DFT results

We ran r²SCAN on Ga$_3$B$_3$As$_4$P$_2$ in P3m1 and found that its D$_{calc}$ is 4.813 g/cm^3, its mean nearest-neighbour distance is 2.158 Å, its lattice parameter along the a axis is 3.638 Å, its lattice parameter c is 18.16 Å and its average distance from the P site to its first coordination shell is 2.151 Å.
We ran DD-r²SCANH on Sr$_3$MoO$_6$ in P2$_1$/c and found that its calculated E$_{gap}$ is 4.4 eV.
When Rb$_3$FeO$_4$ in I4/mmm (on the lattice of K3FeO4) is calculated with HSE (remark: doubtful: two programs disagree under PBEsol), the mean nearest-neighbour distance is 2.157 Å.
When Au$_2$Mo$_2$O$_7$ in P$\bar{1}$ is calculated with SevenNet-0 (machine-learned potential), the lowest Γ-point phonon frequency excluding acoustic modes (imaginary reported as negative) is 35.97 cm⁻¹.
When Ba$_4$CoCuSi$_6$ in Fmm2 is calculated with SevenNet-0 (machine-learned potential), the heat of formation is -0.4 eV atom⁻¹.
When Sr$_2$CaMgCl$_8$ in Cmmm is calculated with r²SCAN, the energy relative to the Immm ordering is -2.575 meV per atom.
We ran HSE06+D3 on β-PbO in Pbcm and found that its electron band mass is 0.37 m_e.
We ran HSE06@PBE on KAuH$_2$S$_2$ in Pm and found that its calculated E$_{gap}$ is 2.1 eV.
We ran WC on YGa$_3$ in Pm$\bar{3}$m (on the lattice of YPt3) and found that its calculated E$_{gap}$ is 0.0 eV.
When Ga3Al5PAs7 in Pm (+1.6% uniaxial strain along [001]) is calculated with GGA-PBEsol, the volume is 23 Å³ per atom.
We ran GAM on CdSnTe$_2$ in P4/mmm (on the lattice of PbSnTe2) and found that its c$_{13}$ is 11.77 GPa, its c$_{33}$ is 32.95 GPa, its c$_{44}$ is 14.17 GPa, its Poisson's ratio ν$_H$ in the Hill approximation is 0.229, its longitudinal wave speed c$_L$ in a polycrystal is 2.573 km s⁻¹ and its transverse sound velocity v$_t$ of the polycrystalline aggregate is 1.526 km s⁻¹.
We ran GGA-PBEsol on PdGa$_4$ in Ccce and found that its heat of formation is -0.2 eV atom⁻¹.
When Hf2MoIn in P4/mmm is calculated with GGA-PBEsol, the calculated E$_{gap}$ is 0.0 eV.
When CrPd3As2 in Ibam is calculated with GGA-PBEsol, the heat of formation is -0.3 eV atom⁻¹.
When Hg$_2$PbBi$_5$ in Cm (+0.8% biaxial strain in the (010) plane) is calculated with WC, the N(E) within ~0.2 eV of E$_F$ is 0.475 states/eV per atom.
We ran r²SCAN on MgZn$_4$S$_3$Se$_2$ in I$\bar{4}$m2 and found that its electron band mass is 0.18 m_e.
We ran GGA-PBEsol on KTaO$_2$ in R3m and found that its calculated E$_{gap}$ is 1.1 eV.
We ran SevenNet-0+D3(BJ) (machine-learned potential) on C$_2$H$_9$N$_4$O$_4$As in Cc and found that its bulk modulus is 15 GPa.
We ran GAM on YFeCo in Imma and found that its calculated E$_{gap}$ is 0.0 eV.
When W$_2$MoSiC$_4$ in P3m1 (P3m1 order with 30% unlike pairs) is calculated with HSE, the calculated E$_{gap}$ is 0.0 eV.
When V$_3$Pd$_2$Pt in P4/mmm is calculated with r²SCAN, the N(E) within ~0.2 eV of E$_F$ is 0.793 states/eV per atom, the G$_H$ is 116.5 GPa, the Young's modulus (Voigt–Reuss–Hill average) is 299.1 GPa, the c$_{11}$ is 478.4 GPa, the c$_{12}$ is 60.03 GPa and the c$_{13}$ is 156.8 GPa.
We ran LDA on KIrS$_2$ in R$\bar{3}$m and found that its harmonic mean of the directional hole effective masses is 0.803 m_e.
We ran r²SCAN on Co$_2$Pt$_5$Ge$_3$Si$_5$ in R3m and found that its N(E) within ~0.4 eV of E$_F$ is 0.506 states/eV per atom.
When C$_4$H$_5$N$_3$Se in P$\bar{1}$ is calculated with rVV10, the calculated lowest direct bandgap is 3.207 eV.